According to DFT (r2SCAN), Li4AgH3 in P3m1 has a width of the clear window above the lowest plasmon of 0.00 eV, a width of the hyperbolic range of photon energy of 1.98 eV, a chroma C* of 37, a lightness L* of 72, a redness a* of -2 and a yellowness b* of 37. At the r²SCAN with spin-orbit coupling, by independent particles and with the shift to HSE06's gap, at long wavelengths level, Sr2Sb2O2Se3 in C2/c, no. 15 (gap: HSE06, wavelength: 589, thickness: 500) shows a long-wave refractive index by independent particles with spin-orbit coupling of 3.04 and a long-wave birefringence by independent particles with spin-orbit coupling of 1.168. According to DFT (r2SCAN), TiNaKO3 in C2/c, no. 15 has a static dielectric constant of 10.5. According to hybrid DFT (HSE06), MgSiO2(OH)2 in P21/c has a computed band gap of 7.27 eV. At the phonons alone in r²SCAN, at 300 K level, IrCuBe2 in P4/mmm shows a mean free path of electrons at 300 K in r2SCAN of 15.2 nm. At the DFT (r2SCAN) level, YNbB4 in P6/mmm shows a net magnetic moment of 0.00 μB per atom. According to DFT (PBE), BiRh6SbAs3 in P-6m2, no. 187 has a net magnetic moment of 0.00 μB per atom. At the DFT (r2SCAN) level, SrTe3 in Im-3m, no. 229 shows a density of 5.48 g/cm³, an energy above competing phases of 132 meV/atom, a cohesive energy of 3.04 eV/atom and a states at Fermi level of 0.34 per eV per atom. According to DFT (r2SCAN), CdCu4Sr4 in P-3m1, no. 164 has a volume of 29.6 Å³ per atom. At the DFT (r2SCAN) level, KNaSn4 in F-43m shows a formation energy of -0.15 eV per atom. At the DFT (PBEsol) level, ordered ScHf0.5Zr0.5N2 in P4/mmm, no. 123 shows a volume of 11.3 Å³ per atom. At the DFT (r2SCAN) level, InSmO3 in P6_3cm, no. 185 (temperature: 300) shows a lattice thermal conductivity in its best direction at 300 K by the Boltzmann equation in r2SCAN of 14.02 W/(m K), a mean lattice thermal conductivity with one isotope of each element at 300 K by the Boltzmann equation in r2SCAN of 14.02 W/(m K), a share of the heat-carrying phonons' scattering that is by four-phonon collisions at 300 K by the Boltzmann equation in r2SCAN of 3 % and a free path beyond which half of the heat is carried at 300 K by the Boltzmann equation in r2SCAN of 179.3 nm.